First-principles data

Within DFT (r2SCAN), ZrTi4N2 [R-3m] is found to have an average Bader volume per Zr atom of 23.0 Å3, an average Bader volume per Ti atom of 12.8 Å3 and an average Bader volume per N atom of 11.6 Å3. C6H18Cl2N2O2 [P-1, no. 2] was studied in r2SCAN+rVV10, where its average Bader volume per C atom equals 7.6 Å3, its average Bader volume per H atom equals 4.8 Å3, its average Bader volume per O atom equals 16.2 Å3, its average Bader volume per N atom equals 10.5 Å3 and its average Bader volume per Cl atom equals 35.1 Å3. B2 CaHg was studied in DFT (r2SCAN), where its average Bader volume per Ca atom equals 15.0 Å3 and its average Bader volume per Hg atom equals 37.9 Å3. Within DFT (r2SCAN), Li2TlPuO6 [R3] is found to have an average Bader volume per Li atom of 3.2 Å3, an average Bader volume per Tl atom of 15.4 Å3, an average Bader volume per Pu atom of 13.0 Å3 and an average Bader volume per O atom of 14.2 Å3. Rb2AgRuBr6 [C2/m] was studied in r2SCAN+rVV10, where its average Bader volume per Rb atom equals 28.7 Å3, its average Bader volume per Ag atom equals 20.1 Å3, its average Bader volume per Ru atom equals 14.7 Å3 and its average Bader volume per Br atom equals 34.8 Å3. Within r2SCAN+rVV10, Ge2Se3 [R-3m, no. 166] is found to have an average Bader volume per Ge atom of 15.1 Å3 and an average Bader volume per Se atom of 26.8 Å3. SrY2Se4 (strontium yttrium selenide) [Pnma, no. 62] was studied in r2SCAN+rVV10, where its average Bader volume per Sr atom equals 19.6 Å3, its average Bader volume per Y atom equals 15.2 Å3 and its average Bader volume per Se atom equals 35.7 Å3. CmSb3S6 [P2_1/m, no. 11] was studied in r2SCAN+rVV10, where its mean Bader volume per curium atom equals 18.7 Å3, its average Bader volume per Sb atom equals 23.2 Å3 and its average Bader volume per S atom equals 26.5 Å3. Within DFT (r2SCAN), Zr2Ru5B2Sb [P4/mbm, no. 127] is found to have an average Bader volume per Zr atom of 12.5 Å3, an average Bader volume per Ru atom of 16.3 Å3, an average Bader volume per B atom of 7.9 Å3 and an average Bader volume per Sb atom of 16.7 Å3. Within DFT (r2SCAN), HoZnAsO [P4/nmm, no. 129] is found to have an average Bader volume per Ho atom of 14.5 Å3, an average Bader volume per Zn atom of 13.5 Å3, an average Bader volume per As atom of 27.4 Å3 and an average Bader volume per O atom of 12.4 Å3. Ba2TaMoN5 [Cmc21] was studied in DFT (r2SCAN), where its average Bader volume per Ba atom equals 23.2 Å3, its average Bader volume per Ta atom equals 11.4 Å3, its average Bader volume per Mo atom equals 11.6 Å3 and its average Bader volume per N atom equals 16.2 Å3. Within r2SCAN+U, NiSc2GeO6 [R3, no. 146] is found to have an average Bader volume per Ni atom of 9.0 Å3, an average Bader volume per Sc atom of 8.5 Å3, an average Bader volume per Ge atom of 6.2 Å3 and an average Bader volume per O atom of 12.2 Å3. Within DFT (r2SCAN), Sr2ZnIn3 intermetallic [Pmm2, no. 25] is found to have an average Bader volume per Sr atom of 21.0 Å3, an average Bader volume per Zn atom of 26.8 Å3 and an average Bader volume per In atom of 35.2 Å3. Zr2Co12Si7 [P-6] was studied in DFT (r2SCAN), where its average Bader volume per Zr atom equals 13.0 Å3, its average Bader volume per Co atom equals 12.0 Å3 and its average Bader volume per Si atom equals 11.5 Å3. Within r2SCAN+rVV10, Ba12RhAu5 intermetallic [C2/m, no. 12] is found to have an average Bader volume per Ba atom of 47.6 Å3, an average Bader volume per Rh atom of 42.4 Å3 and an average Bader volume per Au atom of 47.9 Å3. Within DFT (r2SCAN), Sc4As2SeS [P2/m, no. 10] is found to have an average Bader volume per Sc atom of 11.1 Å3, an average Bader volume per As atom of 29.3 Å3, an average Bader volume per Se atom of 28.9 Å3 and an average Bader volume per S atom of 26.8 Å3. Within DFT (r2SCAN), AgRhS2 (silver rhodium sulfide) [R-3m, no. 166] is found to have an average Bader volume per Ag atom of 24.7 Å3, an average Bader volume per Rh atom of 13.8 Å3 and an average Bader volume per S atom of 19.4 Å3. CsTeS2 [P2/c] was studied in r2SCAN+rVV10, where its average Bader volume per Cs atom equals 38.9 Å3, its average Bader volume per Te atom equals 32.6 Å3 and its average Bader volume per S atom equals 35.6 Å3. Within r2SCAN+rVV10, LaInS2 [R3m] is found to have an average Bader volume per La atom of 21.1 Å3, an average Bader volume per In atom of 30.6 Å3 and an average Bader volume per S atom of 31.5 Å3. Within DFT (r2SCAN), YNi6As4 (yttrium nickel arsenide) [P-6m2, no. 187] is found to have an average Bader volume per Y atom of 14.2 Å3, an average Bader volume per Ni atom of 11.6 Å3 and an average Bader volume per As atom of 16.8 Å3. Within DFT (r2SCAN), LiBaMnS3 (lithium barium manganese sulfide) [P2_1/m, no. 11] is found to have an average Bader volume per Li atom of 3.5 Å3, an average Bader volume per Ba atom of 27.5 Å3, an average Bader volume per Mn atom of 10.8 Å3 and an average Bader volume per S atom of 29.5 Å3. Within r2SCAN+rVV10, NaCeCuCl6 (sodium cerium copper chloride) [C2/c, no. 15] is found to have an average Bader volume per Na atom of 9.4 Å3, an average Bader volume per Ce atom of 18.9 Å3, an average Bader volume per Cu atom of 11.2 Å3 and an average Bader volume per Cl atom of 31.3 Å3. Within DFT (r2SCAN), Ti12InGa3 [Pmmm] is found to have an average Bader volume per Ti atom of 14.2 Å3, an average Bader volume per In atom of 26.5 Å3 and an average Bader volume per Ga atom of 23.7 Å3. Within DFT (r2SCAN), LaCuAsP [Imm2, no. 44] is found to have an average Bader volume per La atom of 21.1 Å3, an average Bader volume per Cu atom of 13.7 Å3, an average Bader volume per As atom of 24.2 Å3 and an average Bader volume per P atom of 22.7 Å3. Within DFT (r2SCAN), Ba8Bi6O21 (barium bismuth oxide) [P-1, no. 2] is found to have an average Bader volume per Ba atom of 23.9 Å3, an average Bader volume per Bi atom of 14.0 Å3 and an average Bader volume per O atom of 15.0 Å3. Within DFT (r2SCAN), Ca3Zn(SeO3)4 [I4_1/a, no. 88] is found to have an average Bader volume per Ca atom of 12.1 Å3, an average Bader volume per Zn atom of 11.5 Å3, an average Bader volume per Se atom of 18.1 Å3 and an average Bader volume per O atom of 16.5 Å3. TlCe4S8 [C2/m] was studied in r2SCAN+rVV10, where its average Bader volume per Tl atom equals 32.0 Å3, its average Bader volume per Ce atom equals 19.3 Å3 and its average Bader volume per S atom equals 34.2 Å3. CsTbSiS4 [P2_12_12_1, no. 19] was studied in r2SCAN+rVV10, where its average Bader volume per Cs atom equals 38.0 Å3, its average Bader volume per Tb atom equals 16.2 Å3, its average Bader volume per Si atom equals 5.3 Å3 and its average Bader volume per S atom equals 31.3 Å3. Within DFT (r2SCAN), Hf4GaC2P [P-6m2, no. 187] is found to have an average Bader volume per Hf atom of 12.9 Å3, an average Bader volume per Ga atom of 24.2 Å3, an average Bader volume per C atom of 14.5 Å3 and an average Bader volume per P atom of 20.7 Å3. Ca2Zn2Al [C2/m] was studied in DFT (r2SCAN), where its average Bader volume per Ca atom equals 15.9 Å3, its average Bader volume per Zn atom equals 31.5 Å3 and its average Bader volume per Al atom equals 22.1 Å3. Within DFT (r2SCAN), BaAg2In9 [P6/mmm] is found to have an average Bader volume per Ba atom of 32.8 Å3, an average Bader volume per Ag atom of 21.1 Å3 and an average Bader volume per In atom of 28.0 Å3. NaSF5 [Pnma] was studied in DFT (r2SCAN), where its average Bader volume per Na atom equals 8.3 Å3, its average Bader volume per S atom equals 10.9 Å3 and its average Bader volume per F atom equals 15.1 Å3.